First-principles data

Formula & Space group & System & Method & Remark & Result \\
\hline
tetragonal Cd1 Sb2 & I4$_{1}$22 & biaxially strained by -0.75% in the (110) plane & GGA-PBEsol & - & lowest optical phonon at the zone centre (negative if imaginary) 31.50 cm⁻¹ \\
hexagonal Ni6 Si4 Zr1 & P$\bar{6}$m2 & - & HSE12s & - & volume 11.8 Å³ per atom \\
tetragonal Co2 Si2 Zn1 & P4/mbm & - & DFT-LDA & doubtful: it includes the strain energy of another functional's geometry & formation energy -0.40 eV per atom \\
orthorhombic As1 P1 Rh3 & I2$_{1}$2$_{1}$2$_{1}$ & - & HSE & - & density of states within about 0.2 eV of the Fermi level 0.335 states/eV per atom \\